Computed values

ZrAuAl$_{2}$ in Cmcm, (010) face, slab thickness = 15.3 Å | DFT-r2SCAN | surface energy: 1.73 J/m2
Ru$_{2}$Co$_{3}$ in C2/m, (100) face, slab thickness = 7.2 Å | r²SCAN+rVV10 (remark: doubtful: it includes the strain energy of another functional's geometry) | surface energy: 3.03 J/m2
Rb$_{2}$ReCl$_{6}$ in Fm$\bar{3}$m, (111) face, slab thickness = 5.7 Å | HSEsol (remark: not the ground state; doubtful: it includes the strain energy of another functional's geometry) | surface energy: 0.07 J/m2
Ca2Pd6Si in R-3m, (0001) surface, 10.1 Å film | DFT-r2SCAN | surface energy: 1.22 J/m2
GaAlS$_{3}$ in Pnma, (010) face, slab thickness = 5.3 Å | DFT-PBEsol | surface energy: 0.58 J/m2
Ag$_{4}$CuAl$_{3}$ in P2/m, (110) face, slab thickness = 12.3 Å | DFT-r2SCAN | surface energy: 0.87 J/m2
CaTa2O6 in C2/m, (010) surface, 7.6 Å film | DFT-PBEsol | surface energy: 0.97 J/m2
TiIrCoGe in I-4m2, (100) surface, 9.6 Å film | DFT-PBEsol | surface energy: 2.44 J/m2
Nb$_{3}$Si$_{2}$ in P4/mbm, (101) face, slab thickness = 10.8 Å | SevenNet-l3i5 (machine-learned potential) | surface energy: 2.57 J/m2
Ni3Al2 in Fdd2, (100) surface, 6.3 Å film | DFT-r2SCAN (remark: doubtful: the cells may differ in a second way, such as a distortion that only some of them made, so their differences needn't come from the stated change) | surface energy: 2.04 J/m2
Sc$_{2}$ZrN$_{2}$ in R$\bar{3}$m, (11$\bar{2}$0) face, slab thickness = 9.6 Å | DFT-PBEsol | surface energy: 2.22 J/m2
CaNbBi$_{2}$O$_{8}$ in Cmmm, (010) face, slab thickness = 10.7 Å | HSE12 (remark: doubtful: it includes the strain energy of another functional's geometry) | surface energy: 0.51 J/m2
Fe$_{4}$Co$_{3}$ in I4/mmm, (101) face, slab thickness = 8.3 Å | DFT-r2SCAN | surface energy: 2.96 J/m2
Sc$_{2}$SiSe in Cmcm, (001) face, slab thickness = 5.6 Å | DFT-r2SCAN | surface energy: 1.29 J/m2
HfFeB$_{4}$ in Cmmm, (110) face, slab thickness = 11.1 Å | DFT-r2SCAN | surface energy: 3.35 J/m2
PtIn$_{5}$ in P2$_{1}$/m, (100) face, slab thickness = 12.5 Å | DFT-HSE06 (remark: doubtful: it includes the strain energy of another functional's geometry) | surface energy: 0.56 J/m2
MgZn$_{3}$SSe$_{3}$ in Cm, (010) face, slab thickness = 8.0 Å | PET-OMAD-S (machine-learned potential) | surface energy: 0.39 J/m2
AcZnPO in P4/nmm, (100) face, slab thickness = 18.3 Å | DFT-PBEsol | surface energy: 0.93 J/m2
Zr$_{4}$Al in I4/m, (001) face, slab thickness = 4.2 Å | optB88-vdW (remark: doubtful: it includes the strain energy of another functional's geometry) | surface energy: 1.63 J/m2
Ba$_{5}$Zn$_{4}$Ga in P4/mmm, (101) face, slab thickness = 11.7 Å | HISS (remark: doubtful: it includes the strain energy of another functional's geometry) | surface energy: 0.59 J/m2
Pt$_{2}$Cu$_{5}$Ge in Pbam, (100) face, slab thickness = 5.2 Å | PET-OMat-S (machine-learned potential) | surface energy: 1.42 J/m2
Hf4AlP in I422, (100) surface, 13.1 Å film | HISS (remark: doubtful: it includes the strain energy of another functional's geometry) | surface energy: 2.64 J/m2
Sr$_{2}$FeTaO$_{6}$ in P2$_{1}$/c, (010) face, slab thickness = 11.2 Å | DFT-HSE06 (remark: not the ground state) | surface energy: 1.21 J/m2
CoNi$_{2}$Ga$_{3}$ in P4/mmm, (101) face, slab thickness = 10.7 Å | HSEsol (remark: doubtful: it includes the strain energy of another functional's geometry) | surface energy: 2.08 J/m2
Y2Pd6Sb3 in P-62m, (10-10) surface, 13.1 Å film | TM (remark: doubtful: it includes the strain energy of another functional's geometry) | surface energy: 0.96 J/m2
ZrMnGe in Pnma, (010) face, slab thickness = 3.7 Å | PET-OMat-S (machine-learned potential) | surface energy: 1.90 J/m2
TiCu2Ga in Fm-3m, (110) surface, 4.2 Å film | HSE03 (remark: doubtful: it includes the strain energy of another functional's geometry) | surface energy: 1.56 J/m2
Ni$_{3}$Cu in Imm2, (100) face, slab thickness = 6.1 Å | DFT-HSE06 (remark: doubtful: it includes the strain energy of another functional's geometry) | surface energy: 1.41 J/m2
Sc$_{2}$In$_{3}$ in P4/m, (100) face, slab thickness = 10.6 Å | r²SCAN+D3(BJ) | surface energy: 1.30 J/m2
TiTa$_{2}$NbC$_{4}$ in P4mm, (110) face, slab thickness = 6.6 Å | BEEF-vdW (remark: doubtful: it includes the strain energy of another functional's geometry) | surface energy: 1.61 J/m2
InGa$_{2}$As$_{2}$Sb in Cm, (010) face, slab thickness = 6.3 Å | DFT-r2SCAN | surface energy: 0.62 J/m2
ZrInSn in Cmcm, (001) face, slab thickness = 8.3 Å | DFT-r2SCAN | surface energy: 1.19 J/m2